Q: What does r2SCAN meta-GGA give for yttrium nickel germanide (Y3Ni6Ge2) in Im-3m, no. 229?
A: The per-atom electron population of the occupied Ge(4p) states is 3.2 and the germanium 4p band centre (filled states only, Fermi level at zero) is -3.72 eV.

Task: estimate the r2SCAN+U result for barium gadolinium iron oxide (BaGdFe2O5) in Pmma, no. 51.
Answer: per-atom electron population of the occupied Ba(5p) states 5.9, centre of gravity of the occupied Ba 5p states with respect to the top of the valence band -12.58 eV, per-atom electron population of the occupied Gd(5d) states 1.2, centre of gravity of the occupied Gd 5d states with respect to the top of the valence band -4.22 eV, per-atom electron population of the occupied Gd(4f) states 7.1 and centre of gravity of the occupied Gd 4f states with respect to the top of the valence band -4.02 eV